rhombohedral CoRuAl$_{6}$ in R3m
functional: SevenNet-0 (machine-learned potential)
shear modulus (Hill average): 25.96 GPa
Young's modulus (Hill average): 70.70 GPa
elastic constant C11: 135.1 GPa
elastic constant C12: 74.68 GPa
elastic constant C13: 61.09 GPa
elastic constant C33: 109.9 GPa